DFT results

Si (space group Fd-3m), Ti on Si's site at the Frank partial of interstitial type, Burgers vector 1/3⟨111⟩, line along ⟨110⟩, fault plane (111), core structure: 5/7 ring, with every atom fourfold, one defect per 15.4 Å of line by r²SCAN -> distance from Ti to its nearest atom (in the bulk, charge 0) 2.5 Å, Löwdin charge of Ti (in the bulk, charge 0) 0.92 e, relaxation volume (in the bulk, charge 0) 9.2 Å³
Cu (space group #225), titanium replacing copper at the pure edge (1/2)⟨110⟩ dislocation, dislocation with b = 1/2⟨110⟩ lying along ⟨112⟩ in the (111) slip plane, defect–image distance 8.7 Å along the line by GGA-PBEsol -> distance from Ti to its nearest atom (in the bulk) 2.56 Å, Löwdin charge of Ti (in the bulk) -0.10 e
SiC (space group F-43m), Ti on Si's site at the antiphase boundary on (110), after sliding sideways from the ideal structure, charge 0 by r²SCAN -> distance from Ti to its nearest atom (on the site nearest the fault plane) 1.997 Å, distance from Ti to its nearest atom (far from the fault) 1.999 Å, relaxation volume (far from the fault) 5.3 Å³